Simulation summary

compound, system, functional, remark, "standard deviation of the whole ESR pattern from In, Ga and H hyperfine splittings [mT]", "standard deviation of the whole ESR pattern from In, Ga and H hyperfine splittings (without the nucleus that adds most) [mT]", participation ratio of the spin (as a share of a cell of about 170 atoms)
a-InGaZnO4, "O vacancy holding one H (charge 0; as H on metal; the missing O was bonded to 1 In, 1 Ga and 2 Zn; nearest metals Ga at 2.0 Å, Zn at 2.2 Å, In at 2.3 Å, Zn at 2.4 Å and In at 3.5 Å)", LAK on r²SCAN geometries, not checked against measurements; a learned potential made the glass; it may ionize in a larger cell; this form is never the stable one in HSE06, 141.7, 20.0, 0.026
amorphous Ga-Zn oxide (Ga:Zn = 5:1), "O vacancy (charge +1; the missing O was bonded to 4 Ga; nearest metals Ga at 1.8 Å, Ga at 2.0 Å, Ga at 2.2 Å, Ga at 2.4 Å and Ga at 3.0 Å)", LAK on r²SCAN geometries, not checked against measurements; a learned potential made the glass; this form is never the stable one in HSE06, 133.6, 7.3, 0.026